* 180° (100) wall between ferroelectric domains of Pca21 orthorhombic ZrO2, with the tetragonal pattern reversed and the polar layers in register, strained across the polar axis by 0% along a and -3% along b: DFT-PBEsol (remark: not checked against measurements) domain wall energy 154.3 mJ/m², energy barrier for rigid translation of the entire wall by one step, O crossing the cation plane 37.3 mJ/m², ΔP across the wall, with O crossing the cation plane 127.3 μC cm⁻²